optB88-vdW run on orthorhombic barium disilicide (space group Pnma), Si-site F (F_{Si}) (site 2 of 3), 1 of 16 replaced finished: calculated gap between filled and empty levels = 0.132 eV
PBEsol run on monoclinic Al4Se5S (space group Cm) (remark: doubtful: it relaxed to a cell whose proportions differ from the given one's by over 8%) finished: hole mass (harmonic mean over directions) = 0.988 m_e, energy of mixing from Al2S3 and Al2Se3 in the Imm2 structure = 2.262 meV/atom
HSE06 run on monoclinic Zn2Si2PAs3 (space group C2), P-site S (S_{P}), 1 of 4 replaced finished: calculated gap between filled and empty levels = 0.000 eV
HSE06 run on monoclinic MgZn3SSe3(0 1 0) (space group Cm), 4.0 Å thick film finished: electron affinity = 2.9 eV
PBEsol run on trigonal KLiPdCl6 (space group P312) finished: bulk modulus = 15 GPa
HSE06 run on orthorhombic Y3Ir2Pd (space group Cmmm), Ir-site Co (Co_{Ir}), with 12.5% cobalt finished: density of states within about 0.4 eV of the Fermi level = 0.380 states/eV per atom, spin polarisation near the Fermi level = 0.47 %, net spin moment of the cell = 1.258 μB, largest spin moment on one atom = 1.859 μB
r2SCAN+SOC run on Zr4GaC2 (space group Cmcm), neutral Ga vacancy, 42-atom cell, from the pure elements (remark: doubtful: it includes the strain energy of another functional's geometry) finished: defect formation energy = 2.8 eV
r2SCAN run on Ca6S5 (space group C2/m), neutral S vacancy (site 3 of 3), 33-atom cell finished: calculated widest gap near the Fermi level = 1.888 eV, calculated gap between filled and empty levels = 0.290 eV